With DFT (r2SCAN), we obtain for MgGa2 (I4/mmm) an electronic DOS in a window of about ±0.2 eV centered on the Fermi energy of 0.347 states/eV per atom, a G_Hill of 6.67 GPa, a polycrystalline Young's modulus (Hill) of 19.25 GPa, an elastic constant C11 of 84.83 GPa, an elastic constant C12 of 36.66 GPa and an elastic constant C13 of 39.49 GPa.
Calculations on BaCuZn2 (Cmcm) (+3% biaxial strain in the (100) plane, other dimensions held) with DFT (r2SCAN) yield an average in-plane normal stress (+ tensile, − compressive) of 2.678 GPa.